Simulation summary

r²SCAN with a full core hole gives an O atom (neighbours Ga at 1.86 Å (which has 4 O), Zn at 2.02 Å (4 O), In at 2.19 Å (5 O), In at 2.26 Å (6 O); 2.57 Å from the defect) at an O vacancy (charge 0; the missing O was bonded to 2 In, 1 Ga and 1 Zn; nearest metals In at 2.1 Å, Zn at 2.2 Å, In at 2.3 Å, Ga at 2.4 Å and Zn at 3.3 Å) in amorphous InGaZnO4 (smeared by 1 eV, energy axis anchored to the peak position measured for ZnO) (remark: not checked against measurements; a learned potential made the glass) a peak cross-section of the O K-edge absorption (1st of 2 peaks) of 1.05 Mb and a peak cross-section of the O K-edge absorption (2nd of 2 peaks) of 0.69 Mb. rev-vdW-DF2 predicts that C40 NbSi2 [P6422] has an energy of formation of -0.52 eV/atom. Experiment gives NbSi2 (P6422) a formation enthalpy of -32.1 kcal/mol (298 K). DFT-r2SCAN gives an O atom (neighbours In at 2.04 Å (which has 6 O), In at 2.06 Å (5 O), In at 2.07 Å (3 O); 3.63 Å from the defect) at an O vacancy (charge 0; the missing O was bonded to 4 In; nearest metals In at 1.8 Å, In at 2.2 Å, In at 2.3 Å, In at 2.4 Å and Ga at 3.6 Å) in amorphous In-Ga-O with In:Ga = 3:1 (remark: not checked against measurements; a learned potential made the glass; with the core hole its sign may differ) an initial-state O 1s binding-energy shift (relative to its element's mean in the defect-free film) of -0.43 eV and an initial-state O 1s binding-energy shift (relative to the same atom without the defect) of -0.50 eV. DD-PBE0 on HSE06 geometries predicts that a carbon–zinc defect pair (C_Si–Zn_Si) in Si (charge -1, spin 1/2, about Cs symmetry, nucleus: Si with 4 Si at 2.35 to 2.36 Å, 3.88 Å from the atom with the most spin, mean of 2 alike) has a net spin on the atom (in its Voronoi cell) of 0.018 electrons. RPBE//rev-vdW-DF2 gives the reaction Al(C2H5)2(dmap)* → Al(C2H5)2* + dmap* on Al-terminated θ-CuAl2(001) (dmap: 1-dimethylamino-2-propoxide) (remark: this method puts whole depositions too far uphill) a reaction energy (each species adsorbed separately) of 0.16 eV. HSE06 on r²SCAN+rVV10 geometries predicts that antipolar o-ZrO2 (Pbca) with 6.25% Be cation substitution compensated by 3.12% vacancies on the O sublattice (relaxed lattice parameters and positions (zero stress), one Zr30Be2O62 SQS, no configurational averaging) (remark: not checked against measurements) has a highest filled level relative to the polar Pca21 phase's (aligned at the anions) of -0.01 eV and a lowest empty level relative to the polar Pca21 phase's (aligned at the anions) of 0.07 eV. HSE06-D3(BJ)//r²SCAN+rVV10 predicts that the etch step (*O)2SiF2 + Cl2(g) → (*O)SiClF2 + *OCl (Cl2 breaking the Si-O back bond) on hydroxylated α-quartz SiO2(0001) (9.7 geminal silanols/nm²) (1.44 nm² supercell) has a calculated gap of the thin slab with its surface states (before the step) of 7.41 eV, a highest occupied level of the slab (before the step, relative to vacuum) of -9.11 eV, a lowest unoccupied level of the slab (before the step, relative to vacuum) of -1.70 eV and a calculated gap of the thin slab with its surface states (at the transition state) of 5.04 eV. DFT-HSE06 predicts that arsenic incorporated on the oxygen sublattice (As_O) in α-Al2O3 [R-3c] (q = +5, As displaced from the lattice site on relaxation, similar to a vacancy–interstitial complex) (remark: its small supercell probably lowers the symmetry; rough, as an atom is too loosely held to be harmonic) has a stretching force constant between As and O (the 2 nearest O among the neighbors of As and of its starting site) of 28.8 eV/Å², a stretching force constant between As and Al (the 2 nearest Al among the neighbors of As and of its starting site) of 3.3 eV/Å², a stretching force constant between As and Al (the 3rd nearest Al among the neighbors of As and of its starting site) of 4.3 eV/Å² and a stretching force constant between As and Al (the 4th nearest Al among the neighbors of As and of its starting site) of 4.2 eV/Å².